Computed values

NbSi2 (P6222), Ag migration by the vacancy mechanism, on Si's site, paired with a vacancy of Si
functional: RPBE on r2SCAN geometries
remark: the same calculation in r2SCAN missed its lab check
extrinsic diffusion activation energy (fixed vacancy concentration): 0.67 eV

aqueous conversion of [Au(C2H3O2)2(H2O)2]⁺ (square planar, singlet, ligand bound by 2 carboxyl O) to [Au(C2H3O2)(C2H4O2)(OH)(H2O)]⁺ (square planar, singlet, ligand bound by 2 carboxyl O, protonated at carboxyl O), balanced by liquid water; ligand, in any protonation state: acetate
functional: ωB97M-V/SMD//B3LYP-D4 with no outer waters
remark: not checked against measurements
standard Gibbs energy difference (products − reactants) at 25 °C: 14.2 kJ/mol

S diffusion along the coincidence interface between Ir (111) and the Al-terminated (0001) face of α-Al2O3, near-coincidence 3:1 cell, rotated through 30°, Al2O3 layer under -1.1% and -1.1% in-plane strain
functional: GGA-PBEsol
remark: the same calculation in r2SCAN missed its lab check; an idealized interface; the cell's two interfaces act on each other across the thin layer
Q = E_f + E_m along [-101] (E_f = 0 if no defect must form): 2.44 eV
Q = E_f + E_m along [1-21] (E_f = 0 if no defect must form): 2.44 eV
activation energy difference relative to bulk diffusion, along the easiest direction: -0.58 eV
minimum Q_gb plus segregation energy, relative to lattice diffusion: -2.07 eV

SiH3(NMe2) adsorbed on bare tetragonal W2N(001), of the β-Mo2N type, non-dissociative adsorption, θ = 0.68 nm⁻²
functional: r2SCAN+rVV10
remark: this method missed its lab check; partly dissociated, with a bond stretched by over 18%; the surface is metastable, as it has a lower form; at best metastable, as a reacted form is lower in r2SCAN+rVV10
adsorption energy, defined as E(adsorbate/surface) − E(surface) − E(free adsorbate): -2.82 eV

hydroxylated monoclinic ZrO2(001) surface bearing 7.5 bridging OH per nm², reaction O-H* + TaCl5 → O-TaCl4* + HCl (first ligand exchange), slab area 1.07 nm² per cell
functional: r2SCAN+rVV10
Ta–O interatomic distance for the new bond in the product structure: 1.84 Å

surface-hydroxylated α-Al2O3(0001) with bridge-bonded OH at an areal density of 15.3 nm⁻², band of the C-C stretch of CH bonded to two C (mixed with the antisymmetric deformation of CH3 bonded to C; bend of CH bonded to two C; the lower in wavenumber of 2 such; one mode per cell) at the reacting site after the step O-H* + Hf(MeCp)2Me(OMe) → O-Hf(MeCp)2(OMe)* + CH4, supercell cross-section 1.4 nm²
functional: GGA-PBEsol
remark: the product may have lower forms
average length of the stretching bonds: 1.398 Å

4H-SiC(11-20), clean before adsorbing 14.9 S nm⁻², 1.07 nm^2 surface supercell
functional: HSE06//r2SCAN+rVV10
remark: a rebuilt layer, which a real surface needn't reach; r2SCAN+rVV10 missed its lab check on level shifts
modification-induced vacuum level shift, measured against the potential deep inside the slab: 0.53 eV

Au_4 on TiN(111):F, with F in all sites of the next N layer, lowest-energy non-flat-lying structure
functional: r2SCAN+rVV10
remark: an idealized termination
shortest intracluster Au–Au distance: 2.50 Å
minimum distance to surface F atoms: 2.35 Å
Σq_Bader over the cluster atoms: 0.02 e
net Hirshfeld spin moment of the cluster: 0.0 μ_B
cluster–support adhesion energy, E_adh (gas-phase cluster fixed in the adsorbed geometry as reference, positive for binding): 0.87 eV

Al3Y (P63/mmc, No. 194), chemical (antisite) disorder, LRO parameter 0.00, ordered = 1, random = 0
functional: GGA-PBEsol
remark: the lattice partly rebuilt itself on relaxing; a cell changed shape, which a film might not allow
r.m.s. atomic displacement √⟨u²⟩ relative to the lattice sites: 1.38 Å
largest principal strain against the perfect crystal at equal volume, in any cell, uncertain by up to 2 points: 9.5 %

amorphous ternary oxide containing indium and gallium in a mole ratio of 1 to 2, Ga atom (bonded to 5 O; 2.36 Å from the defect) at interstitial H (charge -1; as a hydroxyl; nearest metals Ga at 2.4 Å, In at 2.8 Å, Ga at 2.9 Å, Ga at 3.1 Å and Ga at 3.4 Å)
functional: r²SCAN
remark: not checked against measurements; a learned potential made the glass; metals trap two of the electrons, and in HSE06 such forms are almost never as stable as charge +1; without the cell's charged background, about 0.2 eV higher per unit of positive charge; with the core hole its sign may differ
Ga 1s binding energy shift without final-state effects, relative to the Ga average in the defect-free film: 0.10 eV
initial-state ΔBE(Ga 1s) vs. the same atom without the defect: 0.07 eV

complex of one arsenic vacancy and 2 fluorine atoms near the interface of Al2O3 on the cation-terminated In0.5Ga0.5As(001) surface, 2.0 Å from interface 1 into the In0.5Ga0.5As, whose upper (001) face is cation-terminated and abuts Al2O3
functional: TASK
remark: one site in one model; a metastable level in HSE06; the same calculation in HSE06 missed its lab check
0/-1 trap level above the In0.5Ga0.5As valence band edge: 0.14 eV

(101)-oriented alpha-cristobalite SiO2 with 4.9 Q3 Si-OH surface sites per nm², band of the symmetric Si-C stretch of CH3 bonded to Si (mixed with the symmetric Si-O stretch of O bonded to two Si; one mode per cell) at the reacting site before the step O-SiMe3* + WF6 → O-WF5* + SiMe3F (earlier: SiMe3(NMe2) binds at O-H and loses NMe2 as HNMe2), supercell cross-section 1.6 nm²
functional: r2SCAN+rVV10
remark: less sure, as it couples to atoms that were held
share of the assigned vibration in the band: 72 %

dissociation of adsorbed cyclo[C(CH2CH3)(SiH3)CHCHCHCH] into cyclo[C(CH2CH3)(SiH2)CHCHCHCH]* and H* on Co/Si-terminated CoSi2(110)
functional: rev-vdW-DF2
remark: this method missed its lab check; the barrier may be too low, as DFT didn't follow the whole path; it probably has a faster way to split
forward activation barrier from the adsorbed reactant: 0.99 eV
saddle-point energy with respect to the gaseous reactant: -0.56 eV

GaN (gallium nitride), Mn_Ga–B_Ga complex, most stable geometry for each charge state
functional: HSE
remark: not checked against measurements
algebraically smallest eigenvalue of P_ij, the elastic dipole tensor, in the +1 charge state with E_F at the valence-band edge (positive if the crystal expands): -21.4 eV
intermediate principal value of the elastic dipole tensor (positive = expansive) for charge state +1, Fermi level at the VBM: -18.5 eV
most positive principal value of the elastic dipole tensor for charge state +1, Fermi level pinned at the VBM (positive for an expansive defect): -11.5 eV

Ru(EtCp)(DMPD)–purge–HCOOH–purge sequence for thermal ALD of Ru on a Ru(10-11) substrate, doses: 10 Pa for 2 s then 100 Pa for 10 s, with 5 s purges, dmpd: 2,4-dimethylpentadienyl
functional: a mean-field microkinetic model on optB88-vdW//rev-vdW-DF2 (worse than guessing on published processes)
remark: this model missed its lab check; the model has no sink for the precursor's carbon, so any that stays limits growth; self-limited growth
net areal density of Ru atoms added per cycle at 400 °C: 0.43 atoms/nm²

CH2CH(CH)O(ads) → CHCH(CH)O(ads) + H(ads) on the Ir(100) surface
functional: RPBE//rev-vdW-DF2
remark: not checked against measurements
energy of reaction with all species adsorbed separately: -0.06 eV